Computed values

Nb₂Ru in No. 164 by HSE12s => mean atomic volume 16.1 Å³ per atom
WMoRu in No. 129 by LDA => mean atomic volume 14.8 Å³ per atom